Simulation summary

| compound | symmetry | system | method | PBE energy relative to the mixture of competing phases [meV per atom] |
|---|---|---|---|---|
| CoH3TeO6 | P63 | compare: mixture | PBE against the same mixture | 20 |